crystal, space group, system, theory, lowest optical phonon at the zone centre (negative if imaginary) [cm⁻¹]
InAl2P2Bi, I-4m2, -, PET-OMat-S (machine-learned potential), 57.62
carbon disulfide, R-3c, P = 8 GPa, PET-MAD-S 1.6+D3(BJ) (machine-learned potential), 51.59
Ti-Au compound TiAu4, I4/m, "under uniaxial strain of +1.5% in the [100] direction, other dimensions fixed", GGA-PBEsol, 68.30
Rb2HfBr4I2, C2/m, -, r2SCAN meta-GGA, 16.79
CsCdSb, P63/mmc, -, GGA-PBEsol, 31.47
bismuth tungsten oxide (Bi6WO12), R-3, -, SevenNet-0 (machine-learned potential), 60.86
AgSbS, C2/m, P = 3 GPa, r2SCAN meta-GGA, 32.04
francium rubidium silver telluride (FrRbAg2Te2), P-3m1, -, GGA-PBEsol, 34.77
Sc-Pd-Zn-Ga compound ScPd4ZnGa2, P4/mmm, -, HSE06 hybrid DFT, 74.79
HRhS2, Pmn2_1, (010) plane strained biaxially by +2%, BEEF-vdW, 79.40
MnFe2Si, Fm-3m, -0.8% biaxial strain in the (110) plane, r2SCAN meta-GGA, 261.7
barium iridium rhodium oxide (BaIrRhO6), P312, under uniaxial strain of +0.5% in the [0001] direction, GGA-PBEsol, 83.45
1T-titanium ditelluride, -, under uniaxial strain of +1.5% in the [1-100] direction, rev-vdW-DF2, 98.99
Re-Fe compound ReFe4, I4/mmm, -, GGA-PBEsol, 143.0
MgCdSTe, P3m1, under uniaxial strain of -0.5% in the [0001] direction, PET-OMat-S+D3(BJ) (machine-learned potential), 33.33
Ir-Zn-Al-Ga compound Ir6Zn3Al2Ga, Immm, [001]–[010] shear strain: +2.4%, r2SCAN meta-GGA, 84.69